Simulation summary

B3LYP-D4/C-PCM with no outer waters run on [TiCl(OH)3(H2O)2] in aqueous solution, distorted octahedral, singlet finished: Ti–Cl bond length = 2.447 Å, length of the shortest Ti–OH bond = 1.827 Å, longest Ti–OH bond length = 1.840 Å, shortest bond distance between titanium and an aqua ligand = 2.251 Å, length of the longest titanium–water bond = 2.283 Å